DFT results

| Compound | System | Functional | Remark | Ground-state partial charge on F from Bader analysis [e] | Bader charge on core-ionised F, counting the hole's positive charge [e] | Number of electrons gained by the adsorbate on core-hole formation from Bader analysis, which overestimates the charge transfer |
|---|---|---|---|---|---|---|
| bare monoclinic HfO2(-111) | F atom (bonded to Hf of the surface) of reacted CF2 (split into CF (on Hf and O) and F (on Hf)), coverage 0.76 per nm² | r2SCAN on r2SCAN+rVV10 geometries | other products may be lower | -0.73 | 0.02 | 0.24 |